Simulation summary

A Ga atom (bonded to 4 O at 1.77 to 1.93 Å) in amorphous InGaZnO4 of low density (5.53 g/cm³) (defect-free, quenched sample 4) was studied in DFT (r2SCAN) (remark: such values missed their lab check; a learned potential made the glass), where its ⁷¹Ga quadrupole coupling constant (C_Q) equals -25.9 MHz and its quadrupole asymmetry parameter η equals 0.63.